Calculated properties

RPBE predicts that InP (P$\bar{6}$m2) has an E$_{form}$ of 0.2 eV atom⁻¹. Experiment gives InP (F-43m) a formation enthalpy of -88.7 kJ/mol (298 K).

rev-vdW-DF2 predicts that SnGe$_2$C (P3m1) has an E$_{form}$ of 0.5 eV atom⁻¹.

MACE-MPA-0 (machine-learned potential) gives Pt$_3$CoGe$_2$Si$_2$ (Pm) an E$_{form}$ of -0.5 eV atom⁻¹.

GGA-PBE gives SnTiBa$_2$O$_6$ (Fm$\bar{3}$m) an E$_{form}$ of -2.6 eV atom⁻¹.